crystal  case  method  remark  thermodynamic energy threshold E_thr at 0 K [eV]
the gas-phase dissociative ionization e⁻ + Ga(allyl) → Ga + allyl⁺ + 2 e⁻  -  PBE0-D3(BJ)//ωB97X-D3(BJ)  not checked against measurements  10.42
formation of the RuO3⁺/F⁻ ion pair in electron collisions with free RuO3F molecules  -  CCSD(T)//ωB97X-D3(BJ)  not checked against measurements; some of this molecule's thresholds have a large triples correction; spin-contaminated  10.38
the gas-phase dissociative electron attachment e⁻ + GeF4(thf) → GeF3(thf) + F⁻  thf: tetrahydrofuran  B2GP-PLYP-D3(BJ)//ωB97X-D3(BJ)  not checked against measurements  1.96
F atom elimination from CoF(NH2) upon gas-phase electron capture to leave the Co(NH2)⁻ anion  -  CCSD(T)//ωB97X-D3(BJ)  not checked against measurements  4.51
gas-phase dissociative ionization e⁻ + Al(vinyl)2 → Al(vinyl)⁺ + C2H3 + 2 e⁻  -  r2SCAN-D4//ωB97X-D3(BJ)  not checked against measurements  9.93
S⁻ + Cu channel in DEA to gaseous CuS  -  CCSD(T)//ωB97X-D3(BJ)  not checked against measurements  0.85
H atom elimination from SbHF upon gas-phase electron capture to leave the SbF⁻ anion  -  PBE0-D3(BJ)//ωB97X-D3(BJ)  not checked against measurements  1.22
gas-phase dissociative electron attachment e⁻ + GeMe2F2 → GeMeF2⁻ + CH3  -  CCSD(T)//ωB97X-D3(BJ)  not checked against measurements  1.07
the gas-phase ion-pair formation e⁻ + InCl2(OCH2CF3) → InCl2⁻ + OCH2CF3⁺ (rearranged) + e⁻  -  PBE0-D3(BJ)//ωB97X-D3(BJ)  not checked against measurements  7.63
production of OH⁻ plus TaF by dissociative attachment of a free electron to vapor-phase TaF(OH)  -  ωB97M-V//ωB97X-D3(BJ)  not checked against measurements; a ground state's spin is unsure  3.59
gas-phase dissociative electron attachment e⁻ + GeMeI → GeI + CH3⁻  -  PBE0-D3(BJ)//ωB97X-D3(BJ)  not checked against measurements  2.64
the gas-phase dissociative electron attachment e⁻ + ScHCl2 → ScCl2 + H⁻  -  r2SCAN-D4//ωB97X-D3(BJ)  not checked against measurements  2.30
gas-phase ion-pair formation e⁻ + SiMe2Br → SiMe2⁺ + Br⁻ + e⁻  -  PBE0-D3(BJ)//ωB97X-D3(BJ)  not checked against measurements  7.61
H atom elimination from PHBr upon gas-phase electron capture to leave the PBr⁻ anion  -  PBE0-D3(BJ)//ωB97X-D3(BJ)  not checked against measurements  1.76
the gas-phase dissociative ionization e⁻ + MeNO2 → CH2NO2⁺ (rearranged) + H + 2 e⁻  parent molecule: nitromethane  CCSD(T)//ωB97X-D3(BJ)  -  13.50
gas-phase dissociative electron attachment e⁻ + SiH(NMe2)2 → SiH(NMe2)⁻ + NMe2  -  PBE0-D3(BJ)//ωB97X-D3(BJ)  not checked against measurements  2.06